Computed values

Crystal & Space group & Method & Computed band-gap energy [eV] \\
\hline
monoclinic BPO$_{4}$ & Cc, #9 & PBE0 & 9.89 \\